Computed values

[DFT (PBEsol)] MgMoRu2 [P4/mmm]: electronic DOS in a window of about ±0.2 eV centered on the Fermi energy = 0.515 states/eV per atom, ⟨vF⟩ = 3.876 10⁵ m/s, shear modulus (VRH average) = 92.32 GPa, Young's modulus E in the Hill approximation = 237.3 GPa, elastic tensor component C11 = 303.0 GPa, elastic tensor component C12 = 169.0 GPa
[r2SCAN meta-GGA] Rb2H2Se [C2/c] (remark: doubtful): hole conductivity effective mass (directional harmonic mean) = 3.111 m_e
[TPSS] ordered Zn0.25Hg0.75Te [P-43m]: mean atomic volume = 34.6 A^3/atom
[HSE06 hybrid DFT] W2TaMo3 [Cmm2], constrained to the Ti2TaMo3 lattice: electronic DOS in a window of about ±0.2 eV centered on the Fermi energy = 0.359 states/eV per atom
[DFT-LDA] Sn3Ge3Si2 [P3m1] (remark: without LO-TO splitting): highest phonon wavenumber at q = 0 (without LO–TO splitting) = 445 cm⁻¹
[DFT (PBEsol)] Co4ZrTaSi4 [Cmmm] (remark: without LO-TO splitting): highest phonon wavenumber at q = 0 (without LO–TO splitting) = 552 cm⁻¹
[r2SCAN meta-GGA] CsGaS2 [I4/mcm]: highest Gamma-point phonon wavenumber of the calculated cell = 367.2 cm⁻¹
[DFT (PBEsol)] Cs2AgCl [R3m]: elastic tensor component C13 = 7.72 GPa, elastic tensor component C33 = 18.85 GPa, elastic tensor component C44 = 6.91 GPa, Hill-averaged Poisson ratio = 0.323, longitudinal acoustic velocity (polycrystalline average) = 2.021 km s⁻¹, polycrystalline transverse sound velocity = 1.034 km s⁻¹
[HSE06 hybrid DFT] BaLa2Co [R3m]: electronic DOS in a window of about ±0.2 eV centered on the Fermi energy = 0.795 states/eV per atom, ⟨vF⟩ = 3.422 10⁵ m/s
[optB88-vdW] Sn2S2SeTe [P1]: electronic DOS in a window of about ±0.4 eV centered on the Fermi energy = 0.236 states/eV per atom
[vdW-DF3-opt2] Sc2HfIr2 [P-3m1]: ΔEf = -0.88 eV atom⁻¹
[DFT-LDA] HfZrAsP [P-6m2]: electronic DOS in a window of about ±0.2 eV centered on the Fermi energy = 0.264 states/eV per atom
[DFT (PBEsol)] Zr2Nb2CN [P2/m]: ΔEf = -0.91 eV atom⁻¹
[DFT-LDA] Sr3Sc2Au2O5Se2 [I4/mmm]: calculated smallest direct gap = 0.407 eV
[PET-MAD-S 1.6 (machine-learned potential)] Mg5ZnS2Te4 [P3m1], +2.4% (0001) biaxial strain, out-of-plane dimension fixed: lowest ω_opt(Γ) (< 0 if imaginary) = 21.87 cm⁻¹
[DFT (PBEsol)] MgO2 [Pa-3], (001) in-plane biaxial strain of -1%: lowest ω_opt(Γ) (< 0 if imaginary) = 215.4 cm⁻¹, directionally averaged lattice thermal conductivity κL at room temperature = 36.58 W/(m·K), direction-averaged lattice contribution to the thermal conductivity at room temperature with every element isotopically pure = 38.59 W/(m·K)